Computed values

We ran HSE06 on r²SCAN geometries on an O atom (bonded to 1 Ga and 3 Zn; 3.88 Å from the defect) at interstitial H (charge +1; as a hydroxyl; nearest metals Ga at 2.4 Å, In at 2.6 Å, Zn at 2.7 Å, Zn at 2.7 Å and Ga at 2.9 Å) in a-InGaZnO4 (cooling rate 3 K/ps) (remark: such values missed their lab check; a learned potential made the glass) and found that its electric quadrupole coupling constant C_Q of the O-17 nucleus is -2.03 MHz. When an O atom (bonded to 2 In, 1 Ga and 1 Zn at 1.85 to 2.27 Å) in a-InGaZnO (In:Ga:Zn = 3:1:2) (defect-free, quenched sample 1) is calculated with HSE06 on r²SCAN geometries (remark: such values missed their lab check; a learned potential made the glass), the electric quadrupole coupling constant C_Q of the O-17 nucleus is 3.24 MHz. We ran HSE06 on r²SCAN geometries on an O atom (bonded to 1 In, 2 Ga and 1 Zn; 3.42 Å from the defect) at interstitial H (charge +1; as a hydroxyl; nearest metals Ga at 2.2 Å, Ga at 2.5 Å, Ga at 2.7 Å, In at 2.8 Å and Ga at 3.3 Å) in a-InGaZnO (In:Ga:Zn = 2:2:1) (remark: such values missed their lab check; a learned potential made the glass) and found that its electric quadrupole coupling constant C_Q of the O-17 nucleus is 4.98 MHz. We ran r2SCAN on an O atom (bonded to 2 In, 1 Ga and 1 Zn; 3.25 Å from the defect) at an O vacancy holding one H (charge -1; as H on metal; the missing O was bonded to 1 In, 1 Ga and 2 Zn; nearest metals Zn at 1.6 Å, In at 2.0 Å, In at 2.2 Å, Zn at 2.3 Å and Ga at 3.0 Å) in amorphous In-Ga-Zn oxide (In:Ga:Zn = 4:2:3) (remark: such values missed their lab check; a learned potential made the glass; it may ionize in a larger cell; metals trap two of the electrons, and in HSE06 such forms are almost never as stable as charge +1) and found that its electric quadrupole coupling constant C_Q of the O-17 nucleus is -2.81 MHz and its η_Q is 0.66.